MgPdAu (space group P63/mmc, no. 194) / DFT (r2SCAN) / Fermi-level DOS including spin-orbit effects: 0.29 per eV per atom
La2MgPt2Al3 (space group Cm, no. 8) / DFT (r2SCAN) / Fermi-level DOS including spin-orbit effects: 0.74 per eV per atom / SOC-corrected cohesive energy: 4.73 eV per atom